DFT results

## cubic Rb₂AgRhCl₆ (Fm3̄m)
r2SCAN results
formation energy: -1.42 eV/atom